First-principles data

| compound | system | theory | Hirshfeld charge on the Co atom [e] | Hirshfeld charge on the cyclopentadienyl ligand [e] | Hirshfeld charge on the trimethylphosphine ligand [e] | Hirshfeld spin population on the Co atom | Hirshfeld spin population on the cyclopentadienyl ligand | Hirshfeld spin population on the trimethylphosphine ligand |
|---|---|---|---|---|---|---|---|---|
| gaseous CoCp(PMe3) | name: (cyclopentadienyl)(trimethylphosphine)cobalt | ωB97X-D3(BJ) | 0.02 | -0.24 | 0.22 | 1.87 | 0.11 | 0.03 |